Simulation summary

formula & space group & system & functional & remark & result & measured \\
\hline
ordered Nb$_{0.5}$Ta$_{0.5}$C & R$\bar{3}$m, #166 & - & WC & - & N(E$_F$) 0.342 states/eV per atom; average electron speed at the Fermi level 8.160 10⁵ m/s & - \\
Ti$_6$BSi$_2$ & P$\bar{6}$2m, #189 & - & r²SCAN & - & N(E$_F$) 0.526 states/eV per atom & - \\
ZrNbN2 & P4/mmm & - & GGA-PBEsol & - & N(E$_F$) 0.411 states/eV per atom; average electron speed at the Fermi level 9.088 10⁵ m/s & - \\
SrNbO$_3$ & Pm$\bar{3}$m, #221 & - & GGA-PBEsol & - & N(E$_F$) 0.241 states/eV per atom & - \\
gallium arsenide & P6$_3$/mmc, #194 & - & GGA-PBE & - & N(E$_F$) 0.432 states/eV per atom; average electron speed at the Fermi level 8.072 10⁵ m/s; relative energy vs. the sphalerite-type polymorph 334.0 meV/atom & - \\
CrBN$_2$ & P$\bar{6}$m2, #187 & - & WC & - & N(E$_F$) 0.580 states/eV per atom; average electron speed at the Fermi level 2.004 10⁵ m/s; degree of spin polarisation around E$_F$ -76.89 %; highest spin magnetic moment among all atomic sites 0.819 μB & - \\
TiSSe & P3m1, #156 & - & PBE+D3(BJ) & - & N(E$_F$) 0.246 states/eV per atom; average electron speed at the Fermi level 3.525 10⁵ m/s; VRH shear modulus G 30.61 GPa; Young's modulus (Voigt–Reuss–Hill average) 73.80 GPa; elastic stiffness coefficient c$_{11}$ 125.1 GPa; elastic stiffness coefficient c$_{12}$ 26.53 GPa & - \\
TiC & P63/mmc & at 10 GPa & optB86b-vdW & - & N(E$_F$) 0.142 states/eV per atom & - \\
Nb$_3$CrN$_4$ & Imm2, #44 & - & GGA-PBEsol & - & N(E$_F$) 0.373 states/eV per atom & - \\
InGaNAs & P3m1, #156 & +3.6% uniaxial strain parallel to [1$\bar{1}$00] & revTPSS & - & N(E$_F$) 0.350 states/eV per atom & - \\
YInAlAs3 & I4mm & - & GGA-PBEsol & - & N(E$_F$) 0.423 states/eV per atom & - \\
WPb$_2$ & P6$_2$22, #180 & - & GGA-PBEsol & - & N(E$_F$) 0.696 states/eV per atom & - \\
Zr$_2$Nb$_3$C$_2$N$_3$ & Cm, #8 & +4.5% strain along [100], no Poisson relaxation & GGA-PBEsol & - & N(E$_F$) 0.361 states/eV per atom; ΔE vs. the undeformed cell 31.61 meV/atom; axial stress under uniaxial loading (tensile positive) 19.02 GPa & - \\
ReWS$_3$Se & P3m1, #156 & - & vdW-DF-cx & - & N(E$_F$) 0.380 states/eV per atom; highest spin magnetic moment among all atomic sites 0.435 μB & - \\
MnSe & P63/mmc & - & optB88-vdW & not the ground state & N(E$_F$) 0.733 states/eV per atom; average electron speed at the Fermi level 3.351 10⁵ m/s; degree of spin polarisation around E$_F$ 25.99 %; highest spin magnetic moment among all atomic sites 4.341 μB & - \\
PbSiGe$_2$ & P3m1, #156 & +1.2% [11$\bar{2}$0]/[1$\bar{1}$00] shear strain & r2SCAN+rVV10 & - & N(E$_F$) 0.098 states/eV per atom & - \\
Al & Fm-3m & - & GGA-PBEsol & - & N(E$_F$) 0.413 states/eV per atom; average electron speed at the Fermi level 14.32 10⁵ m/s; VRH shear modulus G 30.55 GPa; Young's modulus (Voigt–Reuss–Hill average) 81.62 GPa; elastic stiffness coefficient c$_{11}$ 117.5 GPa; elastic stiffness coefficient c$_{12}$ 65.54 GPa & shear modulus = 26 GPa (typical value), Young's modulus = 72 GPa (fcc, 298 K), C11 = 108 GPa (fcc), C12 = 62 GPa (fcc) \\
CoAg & R$\bar{3}$m, #166 & P = 12 GPa & GGA-PBE & - & N(E$_F$) 1.045 states/eV per atom; average electron speed at the Fermi level 3.525 10⁵ m/s; degree of spin polarisation around E$_F$ -72.35 %; highest spin magnetic moment among all atomic sites 1.730 μB & - \\
BaMnPbSb & Imm2 & on the lattice of BaMnPbBi & GGA-PBE & - & N(E$_F$) 0.726 states/eV per atom; degree of spin polarisation around E$_F$ 2.60 %; highest spin magnetic moment among all atomic sites 3.826 μB & - \\
RePdAgIn & F$\bar{4}$3m, #216 & cell parameters taken from MnPdAgIn & r²SCAN & - & N(E$_F$) 0.337 states/eV per atom; average electron speed at the Fermi level 6.698 10⁵ m/s; degree of spin polarisation around E$_F$ 27.56 %; highest spin magnetic moment among all atomic sites 2.084 μB & - \\
YGa$_2$ & P6/mmm, #191 & cell parameters taken from LaGa$_2$ & GGA-PBEsol & doubtful & N(E$_F$) 0.421 states/eV per atom; average electron speed at the Fermi level 6.326 10⁵ m/s & - \\
TaCrC2 & R-3m & - & GGA-PBE & - & N(E$_F$) 0.441 states/eV per atom; average electron speed at the Fermi level 4.506 10⁵ m/s; degree of spin polarisation around E$_F$ 22.33 %; highest spin magnetic moment among all atomic sites 1.837 μB & - \\
CoSb$_6$Te$_2$ & P$\bar{6}$2m, #189 & P = 4 GPa & rVV10 & doubtful & N(E$_F$) 0.650 states/eV per atom & - \\
A15 vanadium-gallium & - & P = 16 GPa & GGA-PBEsol & - & N(E$_F$) 1.956 states/eV per atom & - \\